First-principles data

| Formula | Symmetry | System | Functional | Density of states within about 0.2 eV of the Fermi level [states/eV per atom] | Spin polarisation near the Fermi level [%] | Largest spin moment on one atom [μB] |
|---|---|---|---|---|---|---|
| MnPrGe | P4/nmm | (100) surface, 4.0 Å film | N12 | 3.003 | 53.77 | 2.523 |